r2SCAN shifted to the HSE06 gap run on LiCa2InGe2 (space group Pnma) finished: n (E ∥ a, λ = 589 nm) = 5.65, b-axis refractive index at 589 nm = 5.27, refractive index along the c axis at 589 nm = 4.67
r2SCAN shifted to the HSE06 gap run on orthorhombic PdLi2P2O7 (space group No. 74) finished: n (E ∥ a, λ = 589 nm) = 1.67, b-axis refractive index at 589 nm = 1.74, refractive index along the c axis at 589 nm = 1.75
r2SCAN+rVV10 shifted to the HSE06 gap run on orthorhombic rubidium europium bromide Rb2EuBr4 (space group No. 55) finished: n (E ∥ a, λ = 589 nm) = 1.66, b-axis refractive index at 589 nm = 1.66, refractive index along the c axis at 589 nm = 1.68
r2SCAN+rVV10 shifted to the HSE06 gap run on TlCmTe2 (space group R-3m) finished: ordinary index no at 589 nm (E ⊥ c) = 3.87, refractive index along the c axis at 589 nm = 3.67